[r²SCAN] RbLiFe2O4 [P6322]: calculated VBM–CBM gap = 2.78 eV
[r²SCAN] ScCrO2F2 [I41md]: cell volume per atom = 11.3 Å³ per atom
[HSE06] elpasolite Rb2KCoF6: calculated smallest direct gap = 5.49 eV
[GGA-PBE] Na2SiB3 [R-3m]: cell volume per atom = 14.9 Å³ per atom
[r2SCAN+rVV10] Ta5MoAu2 [P-4m2]: calculated VBM–CBM gap = 0.00 eV
[r2SCAN+U] KBa2CoO5 [P-1]: magnetic moment per atom = 0.56 μ_B/atom
[LDA] Li10Hg2S7 [Fmm2]: density = 3.66 g cm⁻³
[diffusion Monte Carlo on cohesion (with LDA's fixed nodes, against r2SCAN+rVV10)] BrF3 [Cmc21]: diffusion Monte Carlo correction to the cohesive energy = -0.30 eV per atom